compound & symmetry & functional & result \\
\hline
MnNiBi2Sr2Ge2O12 & Cc, No. 9 & r2SCAN & E_form -1.95 eV per atom \\
wurtsalt ZrZnN2 & - & HSE06 & calculated Eg 3.21 eV \\
NbScO3 & Pbca, No. 61 & r2SCAN & volume 12.1 Å³/atom \\
NiH6C4O6 & P2_1/c, No. 14 & r²SCAN+U+rVV10 & max. atomic moment 1.71 Bohr magnetons; net magnetization 0.00 T; E(lowest non-FM order) − E(FM) -10 meV per magnetic atom \\